formula & space group & system & method & remark & result \\
\hline
Hg1 S1 Te3 Zn3 & No. 156 & (10$\bar{1}$0) in-plane biaxial strain of +0.8% & PBEsol+U & - & elastic strain energy 0.792 meV atom⁻¹; mean in-plane stress (negative in compression) 0.652 GPa \\
MnP-type NiSi & No. 62 & +1% uniaxial strain parallel to [100] & GFN1-xTB (tight binding) & doubtful: it relaxed to a cell whose proportions differ from the given one's by over 8% & elastic strain energy 0.219 meV atom⁻¹; applied uniaxial stress (σ > 0 for tension) 0.819 GPa \\
trigonal Se & P3121 & -3% biaxial strain in the (10-10) plane & r²SCAN+D4 & - & elastic strain energy 6.920 meV atom⁻¹; mean in-plane stress (negative in compression) -1.289 GPa \\
weberite-type La$_3$TaO$_7$ & - & -1% uniaxial strain parallel to [100] & r2SCAN & - & elastic strain energy 0.825 meV atom⁻¹; applied uniaxial stress (σ > 0 for tension) -1.757 GPa \\
Bi1 In2 La1 Te4 & No. 10 & +3.6% biaxial strain in (001), no Poisson relaxation & r2SCAN & - & elastic strain energy 19.31 meV atom⁻¹; mean in-plane stress (negative in compression) 2.239 GPa \\
Ag1 O2 Sr1 & No. 123 & +1.6% uniaxial strain parallel to [001] & SevenNet-l3i5 (machine-learned potential) & - & elastic strain energy 1.444 meV atom⁻¹; applied uniaxial stress (σ > 0 for tension) 1.846 GPa \\
Al1 In2 N3 & No. 119 & (001) in-plane biaxial strain of +0.75% & PET-OMat-S (machine-learned potential) & - & elastic strain energy 0.831 meV atom⁻¹; mean in-plane stress (negative in compression) 1.272 GPa \\
2-MnP4 & P-1 & +2% biaxial strain in the (010) plane & MACE-MPA-0+D3(BJ) (machine-learned potential) & - & elastic strain energy 13.29 meV atom⁻¹; mean in-plane stress (negative in compression) 7.431 GPa \\
As1 Ga1 In3 P3 & No. 38 & (001) in-plane biaxial strain of +1% & LDA & - & elastic strain energy 1.478 meV atom⁻¹; mean in-plane stress (negative in compression) 0.965 GPa \\
ordered ZnS$_{0.5}$Te$_{0.5}$ & No. 160 & [0001], [1$\bar{1}$00] shear strain component = +1.8% & r²SCAN+rVV10 & - & elastic strain energy 0.589 meV atom⁻¹; shear stress 0.446 GPa \\
MgZn3S3Se & Amm2 & -3% biaxial strain in the (001) plane & r2SCAN & - & elastic strain energy 10.10 meV atom⁻¹; mean in-plane stress (negative in compression) -2.629 GPa \\
tetragonal SrC$_2$ & No. 139 & (100) in-plane biaxial strain of -0.5% & PBEsol & - & elastic strain energy 0.454 meV atom⁻¹; mean in-plane stress (negative in compression) -0.737 GPa \\